Computed values

[HLE16] MgPb2SnSe4 (P-1), neutral Pb vacancy, supercell of 32 atoms: calculated energy of the lowest unoccupied state relative to the highest occupied state = 0.429 eV
[r²SCAN+SOC] luzonite Cu3AsS4: electronic density of states near the Fermi level (within about 0.4 eV) = 0.179 states/eV per atom